First-principles data

r²SCAN+rVV10 gives Bi6TeSe5 (P3m1) (remark: doubtful: it includes the strain energy of another functional's geometry) an enthalpy of formation of -0.3 eV/atom.